Simulation summary

| formula | symmetry | case | theory | remark | specific surface energy [J m⁻²] | measured |
|---|---|---|---|---|---|---|
| Cu | - | (311) face, 17.0 Å slab | LDA | - | 2.10 | Cu (Fm-3m): mean surface energy 1.67 J/m² (solid-vapour, used for boundary data at 1065 C) |
| SC16 GaAs | #205 | (110) face, 12.2 Å slab | PBEsol | doubtful: it includes the strain energy of another functional's geometry | 0.72 | GaAs (F-43m): surface energy 0.76 J/m² ((110) face, fracture surface energy) |